First-principles data

clean Cu(111) surface, HfCl4 adsorbed on a full inhibitor layer of (dimethylamino)dimethyl(octyl)silane (bound by SiMe2(nOct)(NMe2) → SiC12H28N* + ½ H2; 1.3 per nm²), less one molecule per cell,, lateral cell area 1.48 nm², under 10 Pa of gas / transition-state theory on rev-vdW-DF2//r2SCAN+rVV10 (remark: not checked against measurements; with estimated vibrations) / log10 of the equilibrium site occupancy (fraction of sites) by the intact molecule at 250 °C, neglecting reactions -1.9
a-SiO2 (4.1 OH/nm²), bis(ethylcyclopentadienyl)ruthenium adsorbed on a full inhibitor layer of methanesulfonic acid (bound by MeSO3H + OH* → CH3SO3* + H2O; 3.4 per nm²), less one molecule per cell,, lateral cell area 1.45 nm², under 10 Pa of gas / transition-state theory on rev-vdW-DF2//r2SCAN+rVV10 (remark: not checked against measurements; one patch of a glass that a learned potential made; the slab has a lower form; with estimated vibrations) / log10 of the equilibrium site occupancy (fraction of sites) by the intact molecule at 250 °C, neglecting reactions -7.6
clean Ru(0001) surface, bis(ethylcyclopentadienyl)ruthenium adsorbed on a full inhibitor layer of butylphosphonic acid (bound by BuPO3H2 → PC4H10O3* + ½ H2; 5.7 per nm²), less one molecule per cell,, lateral cell area 1.57 nm², under 10 Pa of gas / transition-state theory on rev-vdW-DF2//r2SCAN+rVV10 (remark: not checked against measurements; the reference layer relaxed to a lower form; with estimated vibrations) / log10 of the equilibrium site occupancy (fraction of sites) by the intact molecule at 250 °C, neglecting reactions -8.7
bare TiN(100), bis(tert-butylimido)bis(dimethylamido)molybdenum adsorbed on a full inhibitor layer of pyridine (bound by pyridine → C5H4N* + ½ H2; 4.5 per nm²), 1.78 nm² cell, gas at 10 Pa / transition-state theory on optB88-vdW//r2SCAN+rVV10 (remark: not checked against measurements; with estimated vibrations) / log10 of the equilibrium site occupancy (fraction of sites) by the intact molecule at 250 °C, neglecting reactions -7.4
amorphous Si3N4 with 4.3 NH2 and 4.3 NH per 100 Å² of surface, dichlorobis(cyclopentadienyl)hafnium adsorbed on a full inhibitor layer of acetic acid (bound by AcOH + NH2* → C2H3O2* + NH3; 4.3 per nm²), less one molecule per cell,, lateral cell area 1.16 nm², under 10 Pa of gas / transition-state theory on optB88-vdW//r2SCAN+rVV10 (remark: not checked against measurements; one patch of a glass that a learned potential made; the slab has a lower form; with estimated vibrations) / log10 of the equilibrium site occupancy (fraction of sites) by the intact molecule at 250 °C, neglecting reactions -2.6
amorphous Al2O3 with 7.2 OH per nm², MoCl5 adsorbed on a full inhibitor layer of ethanethiol (bound by EtSH + OH* → C2H5S* + H2O; 4.5 per nm²), less one molecule per cell,, 1.11 nm² cell, gas at 10 Pa / transition-state theory on rev-vdW-DF2//r2SCAN+rVV10 (remark: not checked against measurements; one patch of a glass that a learned potential made; the slab has a lower form; with estimated vibrations) / log10 of the equilibrium site occupancy (fraction of sites) by the intact molecule at 400 °C, neglecting reactions -5.0
a-TiO2 (4.1 OH/nm²), MoO2Cl2 adsorbed on a full inhibitor layer of aniline (bound by aniline + OH* → C6H6N* + H2O; 2.7 per nm²), less one molecule per cell,, lateral cell area 1.46 nm², under 10 Pa of gas / transition-state theory on rev-vdW-DF2//r2SCAN+rVV10 (remark: not checked against measurements; one patch of a glass that a learned potential made; with estimated vibrations) / log10 of the equilibrium site occupancy (fraction of sites) by the intact molecule at 400 °C, neglecting reactions -4.9
disordered RuO2 on Ru(0001) with an OH density of 3.8 nm⁻² (ruthenium native-oxide model), aniline adsorbed, lateral cell area 1.57 nm², under 10 Pa of gas / transition-state theory on optB88-vdW//r2SCAN+rVV10 (remark: not checked against measurements; its electronic state is in doubt; one patch of a glass that a learned potential made) / log10 of the equilibrium site occupancy (fraction of sites) by the intact molecule at 250 °C, neglecting reactions 0.0
bare W(110), bis(cyclopentadienyl)dimethylhafnium adsorbed on a full inhibitor layer of (dimethylamino)trimethylsilane (bound by SiMe3(NMe2) → SiC5H14N* + ½ H2; 2.0 per nm²), less one molecule per cell,, 1.48 nm² cell, gas at 10 Pa / transition-state theory on rev-vdW-DF2//r2SCAN+rVV10 (remark: not checked against measurements; with estimated vibrations) / log10 of the equilibrium site occupancy (fraction of sites) by the intact molecule at 250 °C, neglecting reactions -0.1
clean Mo(110) surface, HfCl4 adsorbed on a full inhibitor layer of (dimethylamino)trimethylsilane (bound by SiMe3(NMe2) → SiC5H14N* + ½ H2; 2.0 per nm²), less one molecule per cell,, lateral cell area 1.54 nm², under 10 Pa of gas / transition-state theory on r2SCAN+rVV10 (remark: not checked against measurements; with estimated vibrations) / log10 of the equilibrium site occupancy (fraction of sites) by the intact molecule at 250 °C, neglecting reactions 0.0
amorphous HfO2 with 6.7 OH per nm², HfCl4 adsorbed on a full inhibitor layer of butanethiol (bound by BuSH + OH* → C4H9S* + H2O; 3.3 per nm²), less one molecule per cell,, 1.19 nm² cell, gas at 10 Pa / transition-state theory on r2SCAN+rVV10 (remark: not checked against measurements; one patch of a glass that a learned potential made; with estimated vibrations) / log10 of the equilibrium site occupancy (fraction of sites) by the intact molecule at 250 °C, neglecting reactions 0.0